DFT results

Calculations on V_O with added N near the a-Al2O3/a-In3GaZn2O8 interface (distance from interface 1 into the amorphous Al2O3: 0.4 Å) with TASK (remark: one site in one model; a metastable level in HSE06; the same calculation in HSE06 missed its lab check) yield a transition level above valence band of amorphous In3GaZn2O8 (+1/0) of 0.66 eV and a transition level above valence band of amorphous In3GaZn2O8 (0/-1) of 0.40 eV.